Relaxed structures from a DFT study of Rh on Pt's site at the 1/2⟨110⟩ 60° dislocation in Pt (Fm-3m)

They can include metastable forms and reference structures, such as a clean host or a free molecule. Learned potentials proposed many of the starting structures, and made any amorphous part.

The defect in the dipole's cell (Pt629Rh), relaxed in PBEsol with the first 423 atoms held:
630
Lattice="42.2779 0 -0.6929 1.1936 27.1104 0.6847 0 0 8.3149" pbc="T T T"
Pt 40.86 10.074 -0.264
Pt 42.398 12.442 -0.335
Pt 39.259 14.587 -0.259
Pt 14.929 1.365 -0.198
Pt 39.349 7.726 -0.17
Pt 36.134 9.88 -0.16
Pt 37.696 12.225 -0.211
Pt 41.211 3.319 -0.053
Pt 37.839 5.403 -0.083
Pt 34.557 14.402 -0.139
Pt 34.724 0.798 -0.013
Pt 39.685 1.034 0.012
Pt 36.293 3.096 -0.031
Pt 32.961 19.008 -0.016
Pt 28.44 18.987 0.079
Pt 30.981 21.285 0.077
Pt 6.497 8.136 0.16
Pt 23.827 19.183 0.162
Pt 19.104 19.406 0.208
Pt 25.807 21.382 0.175
Pt 20.867 21.591 0.25
Pt 27.601 23.53 0.167
Pt 3.283 10.302 0.276
Pt 32.673 23.462 0.268
Pt 22.611 23.738 0.27
Pt 1.832 7.935 0.397
Pt 3.902 3.552 0.641
Pt 0.425 5.613 0.55
Pt 34.325 25.638 0.584
Pt 2.385 1.282 0.67
Pt 5.384 5.79 0.67
Pt 7.409 1.505 0.841
Pt 36.349 21.351 0.757
Pt 37.831 23.591 0.782
Pt 42.799 23.824 0.782
Pt 39.347 25.862 0.753
Pt 41.306 21.53 0.872
Pt 39.896 19.208 1.022
Pt 40.049 12.33 1.115
Pt 41.607 14.702 1.062
Pt 38.444 16.842 1.143
Pt 12.444 1.446 1.191
Pt 9.064 3.68 1.159
Pt 41.734 7.829 1.162
Pt 38.498 9.97 1.181
Pt 35.341 12.139 1.224
Pt 36.91 14.479 1.191
Pt 14.135 3.605 1.255
Pt 40.266 5.507 1.277
Pt 10.762 5.854 1.346
Pt 36.963 7.631 1.253
Pt 13.284 8.148 1.343
Pt 33.757 16.672 1.294
Pt 35.228 19.006 1.259
Pt 37.2 0.908 1.405
Pt 42.171 1.156 1.377
Pt 38.747 3.204 1.353
Pt 8.763 8.133 1.436
Pt 30.706 18.963 1.42
Pt 2.049 26.11 1.411
Pt 7.009 26.345 1.436
Pt 10.299 10.499 1.458
Pt 11.866 12.784 1.473
Pt 13.451 15.044 1.499
Pt 8.742 15.061 1.545
Pt 15.062 17.283 1.539
Pt 10.327 17.362 1.539
Pt 26.149 19.072 1.509
Pt 7.154 19.589 1.536
Pt 28.346 21.308 1.51
Pt 3.893 21.74 1.505
Pt 8.726 21.892 1.52
Pt 30.121 23.47 1.534
Pt 5.439 24.047 1.453
Pt 5.625 10.413 1.583
Pt 7.17 12.741 1.56
Pt 4.032 14.919 1.631
Pt 5.595 17.263 1.58
Pt 21.477 19.298 1.577
Pt 2.381 19.417 1.591
Pt 16.719 19.502 1.596
Pt 11.931 19.631 1.558
Pt 33.658 21.317 1.557
Pt 23.322 21.483 1.603
Pt 13.566 21.857 1.617
Pt 25.098 23.625 1.606
Pt 10.327 24.161 1.561
Pt 4.186 8.041 1.68
Pt 0.937 10.184 1.742
Pt 2.468 12.557 1.679
Pt 0.869 17.07 1.684
Pt 18.426 21.693 1.653
Pt 20.14 23.853 1.695
Pt 15.229 24.049 1.711
Pt 11.971 26.372 1.709
Pt 16.908 26.219 1.792
Pt 2.878 5.714 1.933
Pt 1.406 3.435 2.005
Pt 35.275 23.471 2.022
Pt 4.893 1.414 2.082
Pt 36.84 25.73 2.113
Pt 41.839 25.987 2.124
Pt 6.46 3.672 2.175
Pt 40.326 23.708 2.189
Pt 42.273 19.314 2.337
Pt 38.853 21.428 2.261
Pt 42.398 12.442 2.437
Pt 40.791 16.959 2.449
Pt 9.943 1.492 2.474
Pt 40.859 10.074 2.507
Pt 39.259 14.587 2.513
Pt 37.541 19.102 2.509
Pt 14.929 1.365 2.573
Pt 8.079 5.824 2.644
Pt 39.349 7.726 2.602
Pt 36.134 9.88 2.612
Pt 37.696 12.225 2.561
Pt 34.557 14.402 2.632
Pt 36.102 16.73 2.608
Pt 36.293 3.096 2.741
Pt 41.211 3.319 2.719
Pt 11.615 3.668 2.662
Pt 37.839 5.403 2.688
Pt 13.394 5.828 2.683
Pt 34.724 0.798 2.759
Pt 39.685 1.034 2.783
Pt 11.017 8.177 2.773
Pt 12.629 10.482 2.798
Pt 14.214 12.732 2.826
Pt 32.961 19.008 2.756
Pt 30.98 21.285 2.848
Pt 2.986 23.939 2.84
Pt 4.534 26.236 2.789
Pt 6.497 8.136 2.932
Pt 7.97 10.47 2.898
Pt 9.519 12.784 2.899
Pt 15.803 14.967 2.87
Pt 11.096 15.078 2.904
Pt 17.423 17.193 2.923
Pt 7.96 17.331 2.938
Pt 12.695 17.344 2.923
Pt 28.44 18.987 2.851
Pt 23.827 19.183 2.934
Pt 4.767 19.512 2.939
Pt 9.541 19.634 2.925
Pt 25.807 21.382 2.947
Pt 1.466 21.637 2.916
Pt 6.312 21.83 2.886
Pt 11.142 21.902 2.95
Pt 27.601 23.53 2.939
Pt 7.883 24.131 2.87
Pt 9.486 26.403 2.935
Pt 3.283 10.302 3.048
Pt 4.817 12.664 3.001
Pt 6.387 15.004 2.968
Pt 3.231 17.173 3.01
Pt 19.104 19.406 2.98
Pt 14.325 19.58 2.967
Pt 20.867 21.591 3.021
Pt 15.994 21.783 3.035
Pt 32.672 23.462 3.04
Pt 22.611 23.738 3.042
Pt 12.779 24.121 3.044
Pt 1.679 14.814 3.077
Pt 17.681 23.958 3.103
Pt 1.832 7.935 3.169
Pt 14.443 26.308 3.173
Pt 0.425 5.613 3.322
Pt 2.385 1.282 3.441
Pt 3.902 3.552 3.412
Pt 5.385 5.79 3.442
Pt 34.325 25.638 3.356
Pt 36.348 21.351 3.529
Pt 39.347 25.862 3.524
Pt 7.409 1.505 3.613
Pt 41.306 21.53 3.643
Pt 37.831 23.591 3.554
Pt 42.799 23.824 3.553
Pt 41.607 14.702 3.833
Pt 39.896 19.208 3.794
Pt 9.064 3.68 3.931
Pt 41.734 7.829 3.933
Pt 40.049 12.33 3.886
Pt 38.444 16.842 3.915
Pt 12.444 1.446 3.963
Pt 14.135 3.605 4.027
Pt 40.266 5.507 4.048
Pt 36.963 7.631 4.025
Pt 38.498 9.97 3.953
Pt 35.341 12.139 3.996
Pt 36.91 14.479 3.962
Pt 35.228 19.006 4.031
Pt 42.171 1.156 4.149
Pt 38.747 3.204 4.125
Pt 10.763 5.854 4.118
Pt 13.284 8.148 4.114
Pt 33.757 16.672 4.065
Pt 37.2 0.908 4.177
Pt 8.763 8.133 4.208
Pt 10.299 10.499 4.23
Pt 11.866 12.784 4.245
Pt 30.706 18.963 4.192
Pt 5.439 24.047 4.225
Pt 2.049 26.11 4.182
Pt 7.009 26.345 4.208
Pt 7.17 12.741 4.331
Pt 13.451 15.044 4.271
Pt 8.742 15.061 4.316
Pt 15.062 17.283 4.311
Pt 10.327 17.362 4.311
Pt 26.149 19.072 4.281
Pt 21.477 19.298 4.349
Pt 7.153 19.589 4.308
Pt 11.931 19.631 4.33
Pt 28.345 21.308 4.282
Pt 33.657 21.317 4.329
Pt 3.893 21.74 4.277
Pt 8.726 21.892 4.292
Pt 30.12 23.47 4.306
Pt 10.327 24.161 4.332
Pt 5.625 10.413 4.355
Pt 2.468 12.557 4.45
Pt 4.032 14.919 4.403
Pt 5.595 17.263 4.352
Pt 2.381 19.417 4.362
Pt 16.719 19.502 4.367
Pt 23.322 21.483 4.375
Pt 18.426 21.693 4.425
Pt 13.566 21.857 4.389
Pt 25.097 23.625 4.377
Pt 4.186 8.041 4.452
Pt 0.937 10.184 4.514
Pt 0.869 17.07 4.456
Pt 20.14 23.853 4.467
Pt 15.229 24.049 4.482
Pt 11.971 26.372 4.48
Pt 16.908 26.219 4.564
Pt 2.878 5.714 4.705
Pt 1.406 3.435 4.777
Pt 35.275 23.471 4.794
Pt 4.894 1.414 4.854
Pt 6.46 3.672 4.947
Pt 36.84 25.729 4.884
Pt 41.839 25.987 4.895
Pt 38.853 21.428 5.033
Pt 40.325 23.708 4.96
Pt 42.273 19.314 5.109
Pt 9.943 1.492 5.246
Pt 42.398 12.442 5.208
Pt 40.791 16.959 5.22
Pt 14.929 1.365 5.345
Pt 40.859 10.074 5.279
Pt 37.696 12.225 5.332
Pt 39.259 14.587 5.284
Pt 37.541 19.102 5.281
Pt 11.615 3.668 5.433
Pt 8.079 5.824 5.416
Pt 39.349 7.726 5.373
Pt 36.134 9.88 5.384
Pt 34.557 14.402 5.404
Pt 36.102 16.73 5.38
Pt 34.724 0.798 5.53
Pt 36.293 3.096 5.513
Pt 41.211 3.319 5.491
Pt 37.839 5.403 5.46
Pt 13.394 5.828 5.455
Pt 11.017 8.177 5.545
Pt 32.961 19.008 5.528
Pt 39.685 1.034 5.555
Pt 12.629 10.482 5.569
Pt 14.214 12.732 5.597
Pt 15.803 14.967 5.641
Pt 28.44 18.987 5.622
Pt 30.98 21.285 5.62
Pt 2.986 23.939 5.612
Pt 7.883 24.131 5.642
Pt 4.534 26.236 5.56
Pt 6.497 8.136 5.703
Pt 7.97 10.47 5.67
Pt 9.519 12.784 5.67
Pt 6.387 15.004 5.739
Pt 11.096 15.078 5.675
Pt 17.423 17.193 5.695
Pt 7.96 17.331 5.71
Pt 12.695 17.344 5.695
Pt 23.827 19.183 5.705
Pt 4.767 19.512 5.711
Pt 9.541 19.634 5.697
Pt 14.325 19.58 5.739
Pt 25.806 21.382 5.718
Pt 1.465 21.637 5.688
Pt 6.312 21.83 5.658
Pt 11.142 21.902 5.722
Pt 27.6 23.529 5.711
Pt 9.486 26.403 5.706
Pt 3.283 10.302 5.819
Pt 4.817 12.664 5.772
Pt 1.679 14.814 5.848
Pt 3.231 17.173 5.782
Pt 19.104 19.406 5.751
Pt 20.867 21.591 5.793
Pt 15.994 21.783 5.807
Pt 32.672 23.462 5.812
Pt 22.61 23.738 5.813
Pt 12.779 24.121 5.815
Pt 1.832 7.935 5.94
Pt 17.68 23.958 5.875
Pt 14.443 26.308 5.944
Pt 0.425 5.613 6.093
Pt 34.325 25.638 6.127
Pt 2.385 1.282 6.213
Pt 3.902 3.552 6.184
Pt 5.385 5.79 6.213
Pt 36.348 21.351 6.3
Pt 37.831 23.591 6.326
Pt 42.799 23.824 6.325
Pt 39.347 25.862 6.296
Pt 7.409 1.505 6.384
Pt 41.306 21.53 6.415
Pt 41.607 14.702 6.605
Pt 39.896 19.208 6.565
Pt 12.444 1.446 6.735
Pt 9.064 3.68 6.702
Pt 41.734 7.829 6.705
Pt 38.498 9.97 6.725
Pt 40.049 12.33 6.658
Pt 36.91 14.479 6.734
Pt 38.444 16.842 6.686
Pt 14.135 3.605 6.798
Pt 40.266 5.507 6.82
Pt 36.963 7.631 6.797
Pt 35.341 12.139 6.768
Pt 33.757 16.672 6.837
Pt 35.228 19.006 6.802
Pt 37.2 0.908 6.948
Pt 42.171 1.156 6.921
Pt 38.747 3.204 6.897
Pt 10.762 5.854 6.889
Pt 13.284 8.148 6.886
Pt 8.763 8.133 6.98
Pt 10.299 10.499 7.002
Pt 11.866 12.784 7.017
Pt 13.451 15.044 7.042
Pt 30.706 18.962 6.963
Pt 3.893 21.74 7.048
Pt 5.439 24.047 6.996
Pt 2.049 26.11 6.954
Pt 7.009 26.345 6.979
Pt 5.625 10.413 7.126
Pt 7.17 12.741 7.103
Pt 8.742 15.061 7.088
Pt 5.595 17.263 7.123
Pt 15.062 17.283 7.083
Pt 10.327 17.362 7.083
Pt 26.149 19.072 7.053
Pt 21.477 19.298 7.12
Pt 2.381 19.417 7.134
Pt 16.719 19.502 7.139
Pt 7.153 19.589 7.08
Pt 11.931 19.631 7.101
Pt 28.345 21.308 7.054
Pt 33.657 21.317 7.101
Pt 23.322 21.483 7.147
Pt 8.726 21.892 7.063
Pt 30.12 23.47 7.078
Pt 25.097 23.625 7.149
Pt 10.327 24.161 7.104
Pt 4.186 8.041 7.224
Pt 2.468 12.557 7.222
Pt 4.032 14.919 7.174
Pt 0.869 17.07 7.227
Pt 18.426 21.693 7.196
Pt 13.566 21.857 7.16
Pt 20.14 23.853 7.239
Pt 0.937 10.184 7.286
Pt 15.229 24.049 7.254
Pt 16.908 26.219 7.336
Pt 11.971 26.372 7.252
Pt 1.406 3.435 7.549
Pt 2.878 5.714 7.477
Pt 4.893 1.414 7.625
Pt 35.275 23.471 7.566
Pt 6.46 3.672 7.718
Pt 40.325 23.708 7.732
Pt 36.84 25.729 7.656
Pt 41.839 25.987 7.667
Pt 38.853 21.428 7.804
Pt 42.273 19.314 7.88
Pt 9.943 1.492 8.018
Pt 40.791 16.959 7.992
Pt 37.541 19.102 8.053
Pt 11.615 3.668 8.205
Pt 8.079 5.824 8.187
Pt 13.393 5.828 8.227
Pt 36.102 16.73 8.152
Pt 11.017 8.177 8.317
Pt 12.629 10.482 8.341
Pt 4.533 26.236 8.332
Pt 7.97 10.47 8.442
Pt 14.214 12.732 8.369
Pt 9.519 12.784 8.442
Pt 15.803 14.967 8.413
Pt 11.096 15.078 8.447
Pt 6.312 21.83 8.429
Pt 2.986 23.939 8.384
Pt 7.883 24.131 8.414
Pt 4.817 12.664 8.544
Pt 6.387 15.004 8.511
Pt 17.423 17.193 8.467
Pt 7.96 17.331 8.482
Pt 12.695 17.344 8.467
Pt 4.767 19.512 8.483
Pt 9.541 19.634 8.468
Pt 14.325 19.58 8.511
Pt 1.465 21.637 8.46
Pt 11.142 21.902 8.493
Pt 9.485 26.403 8.478
Pt 1.679 14.814 8.62
Pt 3.231 17.173 8.554
Pt 15.994 21.783 8.578
Pt 17.68 23.958 8.647
Pt 12.779 24.121 8.587
Pt 14.443 26.308 8.716
Pt 24.827 0.917 -0.368
Pt 29.76 0.768 -0.284
Pt 19.886 1.14 -0.293
Pt 26.5 3.093 -0.283
Pt 28.159 5.284 -0.191
Pt 23.306 5.443 -0.227
Pt 25.011 7.635 -0.16
Pt 31.403 2.98 -0.138
Pt 33.004 5.25 -0.098
Pt 29.794 7.509 -0.135
Pt 34.576 7.553 -0.114
Pt 31.401 9.777 -0.118
Pt 26.667 9.853 -0.12
Pt 28.278 12.093 -0.079
Pt 32.986 12.08 -0.124
Pt 29.861 14.354 -0.053
Pt 23.58 12.266 -0.048
Pt 25.169 14.493 0.009
Pt 31.428 16.641 -0.038
Pt 20.491 14.74 0.06
Pt 26.768 16.725 0.053
Pt 22.111 16.962 0.119
Pt 29.291 25.691 0.233
Pt 24.326 25.875 0.279
Pt 19.375 26.112 0.375
Pt 27.289 0.831 1.024
Pt 22.36 1.024 1.048
Pt 17.41 1.26 1.143
Pt 24.053 3.181 1.095
Pt 28.952 3.019 1.152
Pt 19.126 3.396 1.152
Pt 30.587 5.238 1.244
Pt 25.731 5.369 1.173
Pt 20.872 5.546 1.175
Pt 15.93 5.752 1.247
Pt 27.389 7.558 1.234
Pt 22.642 7.728 1.223
Pt 32.247 0.739 1.261
Pt 33.848 3.011 1.324
Pt 35.419 5.312 1.308
Pt 32.187 7.506 1.269
Pt 17.903 7.95 1.26
Pt 29.031 9.791 1.269
Pt 33.768 9.81 1.255
Pt 24.31 9.925 1.273
Pt 19.617 10.17 1.301
Pt 30.631 12.06 1.289
Pt 25.925 12.16 1.322
Pt 32.208 14.356 1.293
Pt 14.959 10.408 1.368
Pt 21.238 12.391 1.358
Pt 16.559 12.637 1.41
Pt 27.513 14.4 1.367
Pt 22.83 14.612 1.422
Pt 29.097 16.654 1.395
Pt 18.15 14.862 1.467
Pt 24.441 16.836 1.475
Pt 19.773 17.084 1.526
Pt 26.806 25.771 1.621
Pt 31.791 25.649 1.723
Pt 21.849 25.993 1.715
Pt 24.827 0.918 2.404
Pt 29.76 0.768 2.488
Pt 19.887 1.14 2.478
Pt 26.502 3.093 2.488
Pt 21.599 3.284 2.5
Pt 23.318 5.455 2.545
Pt 31.404 2.98 2.634
Pt 16.639 3.509 2.587
Pt 28.163 5.282 2.579
Pt 18.415 5.651 2.59
Pt 29.793 7.507 2.636
Rh 25.012 7.634 2.599
Pt 20.258 7.836 2.617
Pt 32.986 12.08 2.648
Pt 33.004 5.25 2.674
Pt 34.576 7.553 2.657
Pt 15.577 8.061 2.684
Pt 26.658 9.836 2.651
Pt 31.4 9.777 2.654
Pt 21.956 10.048 2.665
Pt 17.286 10.295 2.717
Pt 28.276 12.087 2.693
Pt 23.579 12.264 2.723
Pt 29.862 14.354 2.719
Pt 31.428 16.642 2.734
Pt 18.899 12.518 2.769
Pt 25.169 14.492 2.781
Pt 20.491 14.739 2.832
Pt 26.768 16.725 2.824
Pt 22.111 16.961 2.891
Pt 29.29 25.692 3.004
Pt 24.326 25.876 3.05
Pt 19.375 26.111 3.147
Pt 27.289 0.831 3.796
Pt 22.36 1.024 3.819
Pt 17.409 1.259 3.915
Pt 28.952 3.019 3.925
Pt 24.053 3.181 3.866
Pt 19.126 3.396 3.923
Pt 25.731 5.368 3.928
Pt 20.871 5.545 3.945
Pt 32.247 0.739 4.033
Pt 30.587 5.238 4.017
Pt 15.93 5.752 4.018
Pt 32.187 7.506 4.04
Pt 27.388 7.556 3.99
Pt 22.64 7.726 3.978
Pt 17.902 7.95 4.032
Pt 29.03 9.79 4.04
Pt 33.768 9.81 4.026
Pt 24.31 9.924 4.031
Pt 33.848 3.012 4.096
Pt 35.419 5.312 4.079
Pt 19.617 10.17 4.073
Pt 14.959 10.407 4.14
Pt 30.631 12.06 4.06
Pt 25.925 12.16 4.092
Pt 21.238 12.39 4.13
Pt 27.513 14.4 4.137
Pt 32.209 14.356 4.065
Pt 16.559 12.637 4.182
Pt 22.83 14.611 4.193
Pt 18.15 14.861 4.238
Pt 29.097 16.654 4.166
Pt 24.441 16.836 4.247
Pt 19.773 17.083 4.297
Pt 26.805 25.77 4.393
Pt 31.791 25.649 4.495
Pt 21.849 25.994 4.487
Pt 24.826 0.917 5.175
Pt 29.76 0.767 5.26
Pt 19.886 1.14 5.25
Pt 26.501 3.092 5.259
Pt 21.594 3.28 5.272
Pt 28.16 5.284 5.349
Pt 23.305 5.441 5.316
Pt 31.403 2.98 5.407
Pt 16.638 3.509 5.359
Pt 33.004 5.25 5.446
Pt 18.413 5.651 5.362
Pt 29.793 7.508 5.407
Pt 25.011 7.631 5.358
Pt 34.576 7.553 5.428
Pt 20.257 7.835 5.388
Pt 31.401 9.777 5.425
Pt 26.667 9.851 5.423
Pt 21.959 10.045 5.435
Pt 32.986 12.08 5.419
Pt 15.576 8.061 5.455
Pt 17.287 10.295 5.489
Pt 28.278 12.092 5.464
Pt 23.58 12.266 5.494
Pt 18.899 12.518 5.541
Pt 29.861 14.354 5.49
Pt 31.428 16.641 5.505
Pt 25.169 14.493 5.552
Pt 20.491 14.739 5.603
Pt 26.768 16.726 5.595
Pt 22.111 16.962 5.662
Pt 29.29 25.691 5.775
Pt 24.326 25.875 5.822
Pt 19.375 26.112 5.918
Pt 27.29 0.828 6.567
Pt 22.359 1.022 6.591
Pt 24.051 3.177 6.638
Pt 17.409 1.259 6.687
Pt 28.949 3.02 6.696
Pt 19.123 3.395 6.695
Pt 25.733 5.357 6.707
Pt 20.866 5.543 6.717
Pt 32.247 0.739 6.804
Pt 30.586 5.239 6.788
Pt 15.93 5.752 6.79
Pt 32.189 7.507 6.812
Pt 27.399 7.559 6.77
Pt 22.63 7.726 6.758
Pt 17.9 7.95 6.803
Pt 29.033 9.794 6.812
Pt 33.768 9.811 6.798
Pt 24.308 9.936 6.81
Pt 19.618 10.169 6.844
Pt 30.632 12.061 6.832
Pt 32.209 14.357 6.836
Pt 33.848 3.011 6.867
Pt 35.419 5.313 6.851
Pt 14.959 10.407 6.912
Pt 25.926 12.166 6.864
Pt 21.239 12.39 6.902
Pt 27.513 14.403 6.909
Pt 29.097 16.655 6.938
Pt 16.559 12.637 6.954
Pt 22.829 14.614 6.965
Pt 18.15 14.862 7.01
Pt 24.441 16.837 7.019
Pt 19.773 17.084 7.069
Pt 26.805 25.77 7.164
Pt 31.791 25.649 7.266
Pt 21.849 25.993 7.258
Pt 21.594 3.281 8.044
Pt 16.638 3.509 8.131
Pt 18.414 5.651 8.134
Pt 20.258 7.835 8.161
Pt 15.576 8.061 8.228
Pt 21.959 10.046 8.21
Pt 17.286 10.295 8.26
Pt 18.899 12.518 8.312

The defect in the perfect supercell (Pt242Rh), relaxed in PBEsol with the first 39 atoms held:
243
Lattice="21.6026 0 1.3858 12.0015 20.3671 1.3858 0 0 8.3149" pbc="T T T"
Pt 7.201 6.789 1.386
Pt 8.801 9.052 1.386
Pt 8.001 4.526 2.772
Pt 9.601 6.789 2.772
Pt 6.401 9.052 2.772
Pt 11.201 9.052 2.772
Pt 17.602 11.315 2.772
Pt 22.403 11.315 2.772
Pt 19.202 13.578 2.772
Pt 20.803 15.841 2.772
Pt 7.201 6.789 4.157
Pt 8.801 9.052 4.157
Pt 20.002 11.315 4.157
Pt 24.803 11.315 4.157
Pt 21.603 13.578 4.157
Pt 8.001 4.526 5.543
Pt 9.601 6.789 5.543
Pt 6.401 9.052 5.543
Pt 11.201 9.052 5.543
Pt 17.602 11.315 5.543
Pt 22.403 11.315 5.543
Pt 19.202 13.578 5.543
Pt 20.803 15.841 5.543
Pt 7.201 6.789 6.929
Pt 8.801 9.052 6.929
Pt 20.002 11.315 6.929
Pt 24.803 11.315 6.929
Pt 21.603 13.578 6.929
Pt 8.001 4.526 8.315
Pt 9.601 6.789 8.315
Pt 6.401 9.052 8.315
Pt 11.201 9.052 8.315
Pt 17.602 11.315 8.315
Pt 22.403 11.315 8.315
Pt 19.202 13.578 8.315
Pt 20.803 15.841 8.315
Pt 20.002 11.315 9.701
Pt 24.803 11.315 9.701
Pt 21.603 13.578 9.701
Pt 2.395 0 1.384
Pt 7.201 0 1.386
Pt 12.005 0.001 1.386
Pt 16.819 -0.001 1.379
Pt 18.408 2.248 1.378
Pt 3.999 2.261 1.386
Pt 8.801 2.263 1.386
Pt 13.604 2.263 1.386
Pt 5.6 4.525 1.386
Pt 10.402 4.526 1.386
Pt 15.203 4.524 1.386
Pt 12.002 6.789 1.386
Pt 16.803 6.786 1.386
Pt 13.601 9.052 1.386
Pt 10.401 11.316 1.386
Pt 15.202 11.315 1.386
Pt 12.001 13.581 1.386
Pt 13.601 15.843 1.386
Pt 4.8 0 2.772
Pt 9.602 0 2.771
Pt 14.408 0 2.771
Pt 19.202 0 2.759
Pt 1.599 2.263 2.771
Pt 6.4 2.263 2.772
Pt 11.203 2.262 2.772
Pt 16.007 2.259 2.771
Pt 20.802 2.263 2.771
Pt 3.201 4.525 2.772
Pt 12.803 4.525 2.772
Pt 17.604 4.521 2.771
Pt 22.403 4.526 2.771
Pt 4.801 6.789 2.772
Pt 14.402 6.788 2.772
Pt 19.202 6.787 2.771
Pt 24.003 6.788 2.771
Pt 16.002 9.052 2.771
Pt 20.802 9.051 2.771
Pt 25.603 9.052 2.772
Pt 8.001 11.316 2.772
Pt 12.801 11.315 2.771
Pt 27.204 11.315 2.772
Pt 9.602 13.581 2.771
Pt 14.401 13.579 2.772
Pt 24.004 13.579 2.772
Pt 28.804 13.58 2.771
Pt 11.199 15.847 2.771
Pt 16.001 15.842 2.772
Pt 25.605 15.843 2.771
Pt 30.405 15.847 2.771
Pt 12.797 18.108 2.77
Pt 17.602 18.104 2.772
Pt 22.405 18.105 2.772
Pt 27.209 18.107 2.771
Pt 31.999 18.12 2.764
Pt 2.394 0 4.158
Pt 7.201 0 4.158
Pt 12.002 0 4.158
Pt 21.598 0.002 4.157
Pt 3.998 2.261 4.158
Pt 8.801 2.263 4.158
Pt 13.605 2.261 4.158
Pt 18.406 2.259 4.158
Pt 5.6 4.525 4.158
Pt 10.402 4.526 4.157
Pt 15.205 4.524 4.158
Pt 20.003 4.525 4.157
Pt 12.002 6.788 4.157
Pt 16.802 6.789 4.157
Pt 21.602 6.789 4.157
Pt 13.602 9.052 4.157
Pt 18.402 9.051 4.157
Pt 23.203 9.052 4.157
Pt 10.401 11.316 4.157
Pt 15.201 11.315 4.157
Pt 12.002 13.578 4.157
Pt 16.801 13.579 4.157
Pt 26.404 13.578 4.157
Pt 13.599 15.844 4.157
Pt 18.402 15.841 4.157
Pt 23.204 15.842 4.157
Pt 28.004 15.841 4.157
Pt 15.199 18.106 4.157
Pt 20.003 18.104 4.157
Pt 24.805 18.106 4.157
Pt 29.604 18.105 4.158
Pt 4.798 -0.001 5.543
Pt 9.601 0 5.544
Pt 14.408 0 5.545
Pt 1.595 2.26 5.544
Pt 6.399 2.262 5.543
Pt 11.202 2.263 5.543
Pt 16.007 2.259 5.545
Pt 20.802 2.263 5.543
Pt 3.199 4.524 5.544
Pt 12.803 4.525 5.543
Pt 17.604 4.521 5.544
Pt 22.402 4.526 5.543
Pt 4.8 6.788 5.543
Pt 14.403 6.788 5.543
Pt 19.202 6.787 5.543
Pt 24.003 6.789 5.543
Pt 16.002 9.052 5.543
Pt 20.802 9.051 5.543
Pt 25.603 9.052 5.543
Pt 8.001 11.316 5.543
Pt 12.801 11.315 5.544
Pt 27.203 11.315 5.543
Pt 9.602 13.581 5.544
Pt 14.401 13.579 5.543
Pt 24.003 13.578 5.543
Pt 28.804 13.578 5.543
Pt 11.199 15.846 5.544
Pt 16.001 15.842 5.543
Pt 25.603 15.842 5.543
Pt 30.403 15.842 5.543
Pt 12.797 18.108 5.545
Pt 17.601 18.105 5.543
Pt 22.404 18.104 5.543
Pt 27.205 18.104 5.543
Pt 32.001 18.108 5.543
Pt 28.809 20.365 5.544
Pt 19.203 0 5.556
Pt 2.394 -0.001 6.929
Pt 7.2 0 6.929
Pt 12.004 0.001 6.929
Pt 16.819 -0.001 6.937
Pt 21.587 0 6.936
Pt 18.408 2.247 6.937
Pt 3.997 2.261 6.929
Pt 8.801 2.263 6.929
Pt 13.603 2.263 6.929
Pt 5.6 4.525 6.929
Pt 10.402 4.526 6.929
Pt 15.203 4.524 6.929
Pt 20.002 4.52 6.93
Pt 12.002 6.789 6.929
Pt 16.803 6.786 6.929
Pt 21.602 6.787 6.929
Pt 13.601 9.052 6.929
Pt 18.402 9.051 6.929
Pt 23.202 9.052 6.929
Pt 10.401 11.316 6.929
Pt 15.202 11.315 6.929
Pt 12.001 13.581 6.929
Pt 16.802 13.579 6.929
Pt 26.404 13.578 6.929
Pt 13.601 15.842 6.929
Pt 18.402 15.841 6.929
Pt 23.204 15.842 6.929
Pt 28.004 15.841 6.929
Pt 15.2 18.105 6.928
Pt 20.003 18.104 6.929
Pt 24.805 18.105 6.929
Pt 29.604 18.105 6.929
Pt 4.798 -0.001 8.315
Pt 9.602 0 8.315
Pt 14.408 0.001 8.315
Rh 19.203 0 8.315
Pt 20.792 2.248 8.315
Pt 1.595 2.26 8.314
Pt 6.4 2.262 8.315
Pt 11.202 2.263 8.315
Pt 16.004 2.261 8.315
Pt 3.199 4.524 8.315
Pt 12.802 4.526 8.315
Pt 17.603 4.519 8.315
Pt 22.399 4.521 8.315
Pt 4.8 6.788 8.315
Pt 14.402 6.789 8.315
Pt 19.202 6.786 8.315
Pt 24.003 6.788 8.315
Pt 16.002 9.051 8.315
Pt 20.802 9.051 8.315
Pt 25.603 9.052 8.315
Pt 8.002 11.316 8.315
Pt 12.801 11.316 8.315
Pt 27.204 11.315 8.315
Pt 9.602 13.581 8.315
Pt 14.401 13.579 8.315
Pt 24.004 13.579 8.315
Pt 28.804 13.58 8.315
Pt 11.2 15.847 8.315
Pt 16.002 15.841 8.315
Pt 25.605 15.843 8.315
Pt 30.405 15.847 8.316
Pt 12.8 18.105 8.315
Pt 17.602 18.104 8.315
Pt 22.404 18.105 8.315
Pt 27.209 18.107 8.316
Pt 31.998 18.119 8.323
Pt 21.586 0 9.692
Pt 20.002 4.521 9.7
Pt 21.602 6.787 9.7
Pt 18.402 9.051 9.7
Pt 23.203 9.052 9.701
Pt 16.802 13.579 9.701
Pt 26.404 13.579 9.701
Pt 18.402 15.841 9.701
Pt 23.204 15.842 9.701
Pt 28.007 15.846 9.701
Pt 15.201 18.105 9.701
Pt 20.003 18.104 9.701
Pt 24.806 18.106 9.701
Pt 29.615 18.119 9.701
